Calculated properties

Formula, System, Theory, Remark, Reactive adsorption energy from the gas (negative if exothermic) [eV]
"SF4/Co(0001), clean surface", "coverage 1.19 per nm², reacted: split into SF2 (on Co) and 2 × F (on Co), 2 S-F bonds opened", r²SCAN+rVV10, this method missed its lab check; other products may be lower, -4.22
"tBuCOOH adsorbed on Si0.5Ge0.5(100)-(2×1), with one H on each dimer atom", "coverage 0.82 per nm², reacted: C5H11O2 (with H from the surface, on Si)", rev-vdW-DF2//r²SCAN+rVV10, not checked against measurements; one random arrangement of the alloy; other products may be lower, -1.12
SiMe3Cl adsorbed on bare C54-TiSi2(001), "coverage 0.64 per nm², reacted: split into SiC3H9 (on Si and Ti) and Cl (on Ti), 1 Si-Cl bond opened", rev-vdW-DF2, "not checked against measurements; the thin slab distorts; the surface is metastable, as it has a lower form; other products may be lower", -1.78
HCl adsorbed on a clean amorphous Al2O3 surface, "coverage 0.90 per nm², reacted: split into Cl (on Al) and H (on O), 1 Cl-H bond opened", HSE06-D3//r²SCAN+rVV10, "not checked against measurements; one small patch, and a learned potential made the glass; other products may be lower", -2.41
SiH2I2 adsorbed on bare β-Ga2O3(010), "coverage 0.73 per nm², reacted: split into SiH2 (on O) and 2 × I (on Ga), 2 I-Si bonds opened", RPBE-D3//r²SCAN+rVV10, "not checked against measurements; the surface is metastable, as it has a lower form; other products may be lower", -4.32
"Ti(OMe)4 adsorbed on Si(100)-(2×1), with one Cl on each dimer atom", "coverage 0.85 per nm², reacted: TiC4H12O4Cl (with Cl from the surface, on Si)", rev-vdW-DF2//r²SCAN+rVV10, "not checked against measurements; counts from the monomer, though the vapour can be largely dimers; other products may be lower", -0.63
"WF6/Ta(110), clean surface", "coverage 0.81 per nm², reacted: split into WF4 (on Ta) and 2 × F (on Ta), 2 W-F bonds opened", rev-vdW-DF2, the same calculation in r2SCAN+rVV10 missed its lab check; other products may be lower, -5.14
benzaldehyde adsorbed on α-cristobalite SiO2(101) with 2.4 OSiMe3 and 2.4 OH per nm², "coverage 0.61 per nm², reacted: C8H9O (with CH3 from the surface, on Si)", rev-vdW-DF2//r²SCAN+rVV10, not checked against measurements; one of several forms of this termination; other products may be lower, -1.85
O2 on clean Ge(100)-p(2×2) with buckled dimers, "coverage 0.78 per nm², reacted: split into 2 × O (on Ge), 1 O-O bond opened", ωB97M-V//r²SCAN+rVV10, the same calculation in r2SCAN+rVV10 missed its lab check; other products may be lower, -5.52
O3 adsorbed on bare β-Mo2N(001), "coverage 0.69 per nm², reacted: split into 3 × O (on Mo), 2 O-O bonds opened", vdW-DF2, "the same calculation in r2SCAN+rVV10 missed its lab check; the surface is metastable, as it has a lower form; other products may be lower", -11.67
"AlMe2(OiPr) adsorbed on Mo(110), with half a layer of O in threefold hollows (2×1)", "coverage 0.89 per nm², reacted: split into AlC4H10O (on Mo and O) and CH3 (on Mo), 1 Al-C bond opened", rev-vdW-DF2, "not checked against measurements; counts from the monomer, though the vapour can be largely dimers; other products may be lower", -2.82
"Zr(NMe2)4 adsorbed on hydroxylated monoclinic HfO2(-111), with 2.3 terminal OH and 2.3 bridging OH per nm²", "coverage 0.76 per nm², reacted: split into ZrC6H18N3 (on Hf and O) and C2H7N (with H from the surface, unbound), 1 Zr-N bond opened", rev-vdW-DF2//r²SCAN+rVV10, not checked against measurements; other products may be lower, -3.48